{"formula": "Zn2Al2Se5", "sg": "P-3m1", "xc": "rVV10", "E_form [eV atom⁻¹]": -0.65}
{"formula": "AgAu", "sg": "P4/nmm", "xc": "LAK", "E_form [eV atom⁻¹]": -0.05, "lab value": "Ag0.5Au0.5 (alloy, Fm-3m): formation enthalpy -0.95 kcal/mol (solid solution)"}